Computed values

When β-sodium disulfide ((0001)-plane biaxial strain: +0.5%) is calculated with PET-OMat-S (machine-learned potential), the energy difference ΔE with respect to the unstrained lattice is 0.249 meV/atom and the ⟨σ$_∥$⟩ (tension positive) is 0.351 GPa.